DFT results

When W3MoN4 [Fmm2] is calculated with r²SCAN, the lattice constant a is 5.722 Å, the lattice constant b is 11.53 Å, the lattice constant c is 9.920 Å, the density is 14.28 g/cm³ and the mean distance to the nearest neighbour is 2.177 Å.

We ran r²SCAN on Fe7Ni [Pmmm] (-2.25% biaxial strain in the (001) plane) and found that its lattice constant a is 2.787 Å, its lattice constant b is 3.955 Å, its lattice constant c is 8.213 Å, its density is 8.249 g/cm³, its mean distance to the nearest neighbour is 2.419 Å and its shortest distance from Ni to its first shell of neighbours is 2.419 Å.

We ran HSE06 on Mg2TiO4 [Imma] (at 8 GPa) and found that its lattice constant a is 5.786 Å, its lattice constant b is 11.88 Å, its lattice constant c is 8.290 Å, its density is 3.742 g/cm³, its mean distance to the nearest neighbour is 1.877 Å and its shortest distance from Mg to its first shell of neighbours is 2.008 Å. Experimentally, Mg2TiO4 (cubic, Fd-3m) at ambient pressure has a density of 3520 kg/m³.

We ran PBEsol on Ca2MgTl4Al2 [P-1] and found that its lattice constant a is 4.839 Å, its lattice constant b is 6.163 Å, its lattice constant c is 8.466 Å, its density is 7.288 g/cm³ and its mean distance to the nearest neighbour is 2.919 Å.

When hexagonal Co4CuPd [P-6, No. 174] (+1.6% axial strain in the [11-20] direction) is calculated with PBEsol, the lattice constant a is 4.368 Å, the lattice constant c is 4.096 Å, the density is 9.843 g/cm³, the mean distance to the nearest neighbour is 2.480 Å, the shortest distance from Co to its first shell of neighbours is 2.459 Å and the longest distance from Co to its first shell of neighbours is 2.661 Å.

When monoclinic NiPd2Si4Zr [Pm, No. 6] ((100) plane strained biaxially by +2.25%) is calculated with r²SCAN, the lattice constant a is 5.500 Å, the lattice constant b is 3.790 Å, the lattice constant c is 5.934 Å, the density is 6.522 g/cm³, the mean distance to the nearest neighbour is 2.417 Å and the shortest distance from Zr to its first shell of neighbours is 2.694 Å.

We ran r²SCAN on orthorhombic CuFe2Zr3 [Cmmm, No. 65] ((001) plane strained biaxially by +1%) and found that its lattice constant a is 4.588 Å, its lattice constant b is 13.71 Å, its lattice constant c is 3.132 Å, its density is 7.566 g/cm³, its mean distance to the nearest neighbour is 2.737 Å and its shortest distance from Cu to its first shell of neighbours is 2.777 Å.

We ran r²SCAN on rhombohedral As2In4NSb [R3m, No. 160] (-3% axial strain in the [0001] direction) and found that its lattice constant a is 4.232 Å, its lattice constant c is 40.66 Å, its density is 5.886 g/cm³, its mean distance to the nearest neighbour is 2.477 Å, its shortest distance from Sb to its first shell of neighbours is 2.727 Å and its longest distance from Sb to its first shell of neighbours is 2.788 Å.

We ran r²SCAN on monoclinic O12Rh2Y5 [C2/m, No. 12] (external pressure of 16 GPa) and found that its lattice constant a is 11.99 Å, its lattice constant b is 5.712 Å, its lattice constant c is 6.998 Å, its density is 6.113 g/cm³, its mean distance to the nearest neighbour is 2.068 Å and its shortest distance from Y to its first shell of neighbours is 2.204 Å.

We ran r²SCAN on orthorhombic NiO3Sc [Pnma, No. 62] (spin-restricted) and found that its lattice constant a is 5.364 Å, its lattice constant b is 7.112 Å, its lattice constant c is 4.961 Å, its density is 5.322 g/cm³ and its mean distance to the nearest neighbour is 1.948 Å.

When monoclinic PdPtSi2 [P21/m, No. 11] ((100) plane strained biaxially by -1%) is calculated with r²SCAN, the lattice constant a is 5.632 Å, the lattice constant b is 3.525 Å, the lattice constant c is 5.964 Å, the density is 10.03 g/cm³, the mean distance to the nearest neighbour is 2.428 Å and the shortest distance from Pd to its first shell of neighbours is 2.426 Å.

When rhombohedral AuFeNi2 [R-3m, No. 166] ((0001) plane strained biaxially by -0.75%) is calculated with r²SCAN, the lattice constant a is 2.691 Å, the lattice constant c is 24.77 Å, the density is 11.87 g/cm³, the mean distance to the nearest neighbour is 2.495 Å, the shortest distance from Au to its first shell of neighbours is 2.691 Å and the longest distance from Au to its first shell of neighbours is 2.743 Å.

When Fe2Ni9As [P4/mmm] is calculated with PBEsol, the lattice constant a is 3.505 Å, the lattice constant c is 10.53 Å, the density is 9.177 g/cm³ and the mean distance to the nearest neighbour is 2.461 Å.

We ran r²SCAN+D3(BJ) on monoclinic AgAuS2 [C2/m, No. 12] and found that its lattice constant a is 7.541 Å, its lattice constant b is 3.520 Å, its lattice constant c is 6.575 Å, its density is 7.656 g/cm³, its mean distance to the nearest neighbour is 2.390 Å and its β of the conventional cell is 113.5 °.

When monoclinic CGe6PbSi6 [Cm, No. 8] ((001) plane strained biaxially by -0.5%) is calculated with r²SCAN, the lattice constant a is 16.72 Å, the lattice constant b is 3.824 Å, the lattice constant c is 9.536 Å, the density is 4.837 g/cm³, the mean distance to the nearest neighbour is 2.281 Å and the shortest distance from Si to its first shell of neighbours is 1.937 Å.

When tetragonal MgC2 (magnesium acetylide) [P42/mnm, No. 136] ((110) plane strained biaxially by +1.5%) is calculated with HSE06, the lattice constant a is 3.947 Å, the lattice constant c is 5.016 Å, the density is 2.054 g/cm³, the mean distance to the nearest neighbour is 1.553 Å, the shortest distance from C to its first shell of neighbours is 1.244 Å and the longest distance from C to its first shell of neighbours is 1.248 Å. Experiment gives unstrained MgC2 (tetragonal, P42/mnm) a = 3.92, c = 5.02 Å and a density of 2.07 g/cm³.

When rhombohedral Co2Ni2RuSi10 [R3m, No. 160] is calculated with r²SCAN, the lattice constant a is 3.777 Å, the lattice constant c is 47.65 Å, the density is 5.222 g/cm³ and the mean distance to the nearest neighbour is 2.302 Å.

When TaNbRuCo3 [R3m] (+1.6% biaxial strain in the (11-20) plane) is calculated with PBEsol, the lattice constant a is 4.781 Å, the lattice constant c is 12.17 Å, the density is 11.58 g/cm³, the mean distance to the nearest neighbour is 2.503 Å, the shortest distance from Nb to its first shell of neighbours is 2.772 Å and the longest distance from Nb to its first shell of neighbours is 2.991 Å.

When Ag2Cu4Pt [Imm2] (+2.4% uniaxial strain along [100]) is calculated with r²SCAN, the lattice constant a is 2.829 Å, the lattice constant b is 3.482 Å, the lattice constant c is 19.66 Å, the density is 11.41 g/cm³, the mean distance to the nearest neighbour is 2.582 Å and the shortest distance from Ag to its first shell of neighbours is 2.654 Å.

We ran HSE06 on monoclinic FeOSe [P21/c, No. 14] (external pressure of 20 GPa) and found that its lattice constant a is 5.159 Å, its lattice constant b is 5.057 Å, its lattice constant c is 5.174 Å, its density is 7.652 g/cm³, its mean distance to the nearest neighbour is 1.876 Å and its shortest distance from O to its first shell of neighbours is 1.824 Å.

We ran r²SCAN on tetragonal Au2Ge7La4Ni6Si [I-42m, No. 121] ((001) plane strained biaxially by +2%) and found that its lattice constant a is 6.116 Å, its lattice constant c is 19.42 Å, its density is 8.405 g/cm³, its mean distance to the nearest neighbour is 2.591 Å, its shortest distance from Au to its first shell of neighbours is 2.571 Å and its longest distance from Au to its first shell of neighbours is 2.572 Å.

We ran HSE06 on rhombohedral CuS2Sc [R-3m, No. 166] and found that its lattice constant a is 3.804 Å, its lattice constant c is 21.03 Å, its density is 3.263 g/cm³ and its mean distance to the nearest neighbour is 2.253 Å.

When rhombohedral PbTe4Zn3 [R3m, No. 160] is calculated with HSE06, the lattice constant a is 4.387 Å, the lattice constant c is 47.17 Å, the density is 5.789 g/cm³ and the mean distance to the nearest neighbour is 2.716 Å.

We ran PBEsol on CoAg4Cu3 [Pm] and found that its lattice constant a is 5.554 Å, its lattice constant b is 2.719 Å, its lattice constant c is 7.419 Å, its density is 10.09 g/cm³, its mean distance to the nearest neighbour is 2.596 Å and its β of the conventional cell is 90.71 °.